compound, case, method, remark, thermochemical threshold energy at 0 K [eV]
the gas-phase dissociative electron attachment e⁻ + BH2(SMe) → BH(SMe)⁻ + H, -, PBE0-D3(BJ)//ωB97X-D3(BJ), not checked against measurements, 3.68
electron-impact fragmentation of PtI4 gas into a rearranged PtI3⁺ cation and the atomic anion I⁻, -, ωB97M-V//ωB97X-D3(BJ), not checked against measurements; a ground state's spin is unsure, 6.70
gas-phase ion-pair process e⁻ + TaCl2(OH) → TaCl2⁺ + OH⁻ + e⁻, -, ωB97M-V//ωB97X-D3(BJ), not checked against measurements; a ground state's spin is unsure; spin-contaminated, 11.57
gas-phase dissociative ionization e⁻ + GaCl3(NCMe) → GaCl2(NCMe)⁺ + Cl + 2 e⁻, NCMe: acetonitrile, PBE0-D3(BJ)//ωB97X-D3(BJ), not checked against measurements, 10.68
formation of the SiCl⁺/Cl⁻ ion pair in electron collisions with free SiCl2 molecules, -, B2GP-PLYP-D3(BJ)//ωB97X-D3(BJ), not checked against measurements, 8.15
gas-phase dissociative ionization e⁻ + Ti(tBu)Cl3 → TiCl3⁺ + tBu + 2 e⁻, -, r2SCAN-D4//ωB97X-D3(BJ), not checked against measurements, 10.65
the gas-phase dissociative ionization e⁻ + PH2(CF3) → PH2⁺ + CF3 + 2 e⁻, -, ωB97M-V//ωB97X-D3(BJ), not checked against measurements, 12.84
formation of the RhFCl⁺/Cl⁻ ion pair in electron collisions with free RhFCl2 molecules, -, r2SCAN-D4//ωB97X-D3(BJ), not checked against measurements; a ground state's spin is unsure, 9.25
dissociative electron attachment to gas-phase WF3Cl yielding F⁻ and WF2Cl, -, PBE0-D3(BJ)//ωB97X-D3(BJ), not checked against measurements; a ground state's spin is unsure, 1.69
dissociative electron attachment to gas-phase AlH2F yielding H⁻ and AlHF, -, CCSD(T)//ωB97X-D3(BJ), not checked against measurements, 2.88
gas-phase dissociative ionization e⁻ + Hdmae → NMe2⁺ + CH2CH2OH + 2 e⁻, parent molecule: 2-dimethylaminoethanol, r2SCAN-D4//ωB97X-D3(BJ), "a ground state's spin is unsure; the ion is taken intact, though it has a lower isomer", 11.60
gas-phase dissociative ionization e⁻ + InMe3(SMe2) → InMe3⁺ + Me2S + 2 e⁻, -, PBE0-D3(BJ)//ωB97X-D3(BJ), not checked against measurements, 8.47